rev-vdW-DF2//r²SCAN+rVV10 predicts that the reaction O-SiMe(OMe)2* + H2O → O-SiMe(OH)(OMe)* + MeOH (co-reactant's ligand exchange; following O-H* + SiMe(OMe)3 → O-SiMe(OMe)2* + MeOH; the grafted Si is bonded to one O of the surface) on α-cristobalite SiO₂(101) surface with 4.9 single silanol groups/nm² (slab area 1.63 nm² per cell) (remark: r2SCAN+rVV10 missed its lab check on barriers; a higher saddle may lie on the way) has an activation energy E_a measured from the adsorbed state of 1.16 eV, a ΔE‡ relative to separated reactants of 0.47 eV and an E(TS) − E(adsorbed products) of 1.17 eV.

HSE06-D3(BJ)//r²SCAN+rVV10 predicts that the etch step (*N)2(*NH)SiF + HF(g) + H2O(g) → (*N)(*NH)SiF2 + *NH + H2O(g) (HF breaking the Si-N back bond (to *N), with H2O as the proton's relay) on non-crystalline Si₃N₄ with surface concentrations [NH₂] = 4.3 nm⁻² and [NH] = 4.3 nm⁻² (1.16 nm² slab cell, reaction at the Si with starting bonds of 1.61 Å to F and 1.70, 1.78 and 1.82 Å to N, of which the 1.78 Å one is cleaved) (remark: r2SCAN+rVV10 missed its lab check on barriers; a lower path may exist; its edge-sharing tetrahedra may be unusually reactive; one patch of a glass that a learned potential made; one site of one small amorphous model; the surface is metastable, as it has a lower form) has an E_a (from the adsorbed state) of 1.94 eV.

r²SCAN+rVV10 gives the etch step (*Si)2(*SiCl)SnCl + Cl(g) → Sn-Cl-Si, with the radical bridging the two atoms whose bond has parted (Cl• breaking the Sn-Si back bond, from the Sn side; Sn in place of the reacting Si atom) on dimer-reconstructed Si(100)-(2×1) surface with each dimer atom capped by one Cl (1.18 nm^2 surface supercell) (remark: this method missed its lab check on barriers; a barrierless path may exist; its electronic state is in doubt; other bonds change too; semilocal DFT tends to lower or remove radicals' barriers; the saddle may be that of another motion) a barrier height above an intermediate of 0.42 eV, a backward barrier from an intermediate of 1.32 eV and a highest overall barrier between any state and a later state on the energy profile of 0.42 eV.

r²SCAN+rVV10 gives the etch step H(g) → H (on the site's neighbour Ge), with the surface's Ge-Ge parted (the first reaction of H• near the Ge-Ge back bond of (*Ge)2(*GeBr)GeBr) on bromine-passivated Ge(100)-2×1 surface with one bromine atom on each dimer atom (supercell cross-section 1.28 nm²) (remark: this method missed its lab check on barriers; a lower path may exist; another bond may react more easily; semilocal DFT tends to lower or remove radicals' barriers; the saddle may be that of another motion) an E_a (from the adsorbed state) of 0.02 eV, an E(TS) − E(separated reactants) of -0.07 eV, a backward barrier of 0.99 eV and an overall barrier height (largest energy of any state relative to any preceding state) of 0.02 eV.

r²SCAN on r²SCAN+rVV10 geometries gives the reaction Ge-S + NH3 → Ge-NH2 + H-S of one molecule with one Ge-S bond in a-GeS₂ (bond with the minimum transition-state energy among those sampled) (remark: barely checked against measurements; a learned potential made the glass; probably about 0.2 eV too low, to judge by coupled cluster on molecules; the attacked bond doesn't fully break) an activation barrier ΔE‡ referenced to the molecule's most stable precursor state at the bond of 1.67 eV.

rev-vdW-DF2//r²SCAN+rVV10 gives the reaction O-Zr(C5H5)(NMe2)2* + H2O → O-Zr(C5H5)(NMe2)(OH)* + HNMe2 (co-reactant's ligand exchange; following O-H* + ZrCp(NMe2)3 → O-Zr(C5H5)(NMe2)2* + HNMe2; the grafted Zr is bonded to two O and one OH of the surface) on hydroxylated m-HfO₂(001) with 7.6 bridging OH per nm² (slab area 1.06 nm² per cell) (remark: r2SCAN+rVV10 missed its lab check on barriers; a higher saddle may lie on the way; the barrier may be largely the molecule's release from another site) an activation energy E_a measured from the adsorbed state of 0.82 eV, a ΔE‡ relative to separated reactants of -0.02 eV and an E(TS) − E(adsorbed products) of 1.06 eV.

RPBE//r²SCAN+rVV10 gives the reaction N-H* + AlHMe2 → N-AlMe2* + H2 (first ligand exchange) on AlN(101̄0), outermost Al atoms each bonded to one NH₂, outermost N atoms each bonded to one H (periodic surface cell, 0.93 nm²) (remark: r2SCAN+rVV10 missed its lab check on barriers) an E_a from the adsorbed state of 0.79 eV, an apparent activation energy (TS relative to the separated reactants) of 0.09 eV and a backward barrier from an intermediate of 0.22 eV.

rev-vdW-DF2//r²SCAN+rVV10 predicts that the etch step (*N)(*O)2SiF + HF(g) + NH3(g) → (*N)(*O)SiF2 + *OH + NH3(g) (HF breaking the Si-O back bond, with NH3 as the proton's relay) on amorphous Si2N2O with 1.7 NH2, 3.4 OH and 3.4 NH per nm² (at the Si that starts bonded to F at 1.59, O at 1.62, O at 1.62 and N at 1.70 Å, whose 1.62 Å bond breaks, 1.18 nm² cell) (remark: r2SCAN+rVV10 missed its lab check on barriers; a higher saddle may lie on the way; a proton is already shared or passed in the adsorbed state; its edge-sharing tetrahedra may be unusually reactive; one patch of a glass that a learned potential made; one site of one small amorphous model; the saddle covers only a later part of the step; the surface is metastable, as it has a lower form) has an E_a (from the adsorbed state) of 0.76 eV and an effective activation energy E_a,eff (largest rise from any state to any subsequent state, desorption included) of 1.28 eV.

HSE06-D3(BJ)//r²SCAN+rVV10 predicts that the reaction O-H* + O-Al(acac)2* → (O)2Al(acac)* + Hacac (later ligand exchange; following O-H* + Al(acac)3 → O-Al(acac)2* + Hacac; the grafted Al is bonded to one O and two OH of the surface) on hydroxylated α-Al₂O₃(0001), with 15.3 bridging OH per nm² (slab area 1.37 nm² per cell) (remark: r2SCAN+rVV10 missed its lab check on barriers) has an activation energy of 0.69 eV and an E(TS) − E(adsorbed products) of 0.22 eV.

RPBE//r²SCAN+rVV10 gives the etch step (*Ge)(*GeH)(*Si)SiH → the surface without it + SiH2(g) (SiH2 leaving, with its neighbour's H) on Si0.5Ge0.5(100)-(2×1), with one H on each dimer atom (at the Si that starts bonded to H at 1.49, Si at 2.36, Ge at 2.40 and Ge at 2.45 Å, whose 2.40 Å bond breaks, whose 2.36 Å bond breaks, whose 2.45 Å bond breaks, 1.22 nm² cell) (remark: r2SCAN+rVV10 missed its lab check on barriers; for the first to leave a perfect terrace; one random arrangement of the alloy; the products lie above the transition state; the saddle covers only part of the step) an activation energy of 1.17 eV.